Computed values

LDA predicts that the (311) surface of CaF2 (Fm-3m) (9.7 Å film) has an electron affinity χ of 1.75 eV.
PBE+D3(BJ) gives the neutral point defect V(Se) (site 5 of 5) in Pt3TeSe5 (P3m1, trigonal) (36-atom cell) an average DOS within approximately ±0.4 eV of the Fermi level of 0.333 states/eV per atom.
SCAN predicts that a neutral Ge-on-Si antisite in Si4GeC3 (P-43m) (32-atom cell) has an average DOS within approximately ±0.4 eV of the Fermi level of 0.100 states/eV per atom.
RPBE gives BiRuO3(11-20) surface (R3c, rhombohedral) (5.8 Å film) (remark: doubtful: it includes the strain energy of another functional's geometry) a surface energy σ of 0.60 J/m^2.